Simulation summary

Task: estimate the r2SCAN result for a Cd-for-Au substitution (CdAu) in AuAg$_{2}$Sn in I-4m2, #119 (1 out of 8).
Answer: density of states within about 0.4 eV of the Fermi level 0.290 states/eV per atom

Q: What does vdW-DF-cx give for P substituting for N (site 1 of 2) in In3N2As in P3m1 (1 in 8)?
A: The density of states within about 0.4 eV of the Fermi level is 0.140 states/eV per atom.

Task: estimate the optB86b-vdW result for Ta$_{5}$W$_{2}$CN$_{6}$ in P3m1, #156.
Answer: density of states within about 0.4 eV of the Fermi level 0.306 states/eV per atom

Task: estimate the HISS result for Fe$_{4}$Co$_{3}$NiB$_{4}$ in Amm2, #38 (remark: doubtful: the cell isn't fully relaxed).
Answer: density of states within about 0.4 eV of the Fermi level 0.223 states/eV per atom, spin polarisation near the Fermi level -0.23 % and largest spin moment on one atom 3.133 μB

Q: What does r2SCAN+SOC give for a neutral vacant Bi site (VBi) in MgZr$_{6}$Bi$_{2}$ in P31m, #157 (27 atoms/cell)?
A: The density of states within about 0.4 eV of the Fermi level is 0.907 states/eV per atom.

Q: What does HSE06+D3(BJ) give for a Ca-for-Ta substitution (CaTa) (site 2 of 2) in 6R-TaSe$_{2}$ in R3m, #160 (1 out of 8)?
A: The density of states within about 0.4 eV of the Fermi level is 0.353 states/eV per atom.

Q: What does HSE12s give for Nb2Cu3Al in P63/mmc?
A: The density of states within about 0.4 eV of the Fermi level is 0.561 states/eV per atom, the spin polarisation near the Fermi level is -48.12 % and the largest spin moment on one atom is 0.745 μB.

Q: What does PBEsol give for Pd substituting for Rh in Ir5Rh in Amm2 (1 in 6)?
A: The density of states within about 0.4 eV of the Fermi level is 1.243 states/eV per atom.